[DFT (PBEsol)] CoNi in P4/mmm, tetragonal, periodic 3/3 multilayer: DOS within ~0.4 eV of E_F = 1.250 states/eV per atom, near-E_F spin polarization = -60.08 %, largest atomic spin magnetic moment = 1.634 μ_B, magnetocrystalline anisotropy energy (MAE, easy axis positive) = -0.005 meV atom⁻¹, uniaxial magnetocrystalline anisotropy constant K_u (positive for easy axis) = -0.076 MJ/m³, orbital moment of the most magnetic element = 0.067 μ_B; vs lab value: Co0.5Ni0.5 (alloy, Fm-3m): magnetic anisotropy constant = -0.0108 MJ/m³ (293 K, K1; composition in %); CoNi (Fm-3m): ordered moment = 1.8 μB (for Co, neutron diffraction)
[M06-2X] TlAgS in P4/nmm: calculated E_g = 3.74 eV
[r2SCAN+rVV10] CrMoP2 in P-6m2, hexagonal, periodic 2/2 multilayer: DOS within ~0.4 eV of E_F = 0.506 states/eV per atom
[DFT-LDA] A15 V3Ir in Pm-3n: DOS within ~0.4 eV of E_F = 0.819 states/eV per atom
[r2SCAN meta-GGA] Sc2Ti2GaGe in P4mm, tetragonal, periodic 1/1 multilayer: reflectivity at 589 nm = 49.90 %, RI at 589 nm = 3.060, extinction coefficient at 589 nm = 2.819, RI at 193 nm = 1.962, extinction coefficient at 193 nm = 2.302
[N12-SX] Sc2Se3, ultrathin sheet, bilayer, parallel stacking, Se over Sc: ionisation energy = 6.79 eV
[DFT-LDA] V3Cr3Sn2 in R-3, rhombohedral, periodic 2/2 multilayer: DOS within ~0.4 eV of E_F = 0.783 states/eV per atom
[HSE06 hybrid DFT] LiYbAg2SbP in P-3m1, trigonal, periodic 2/2 multilayer: V/N = 20.4 Å^3/atom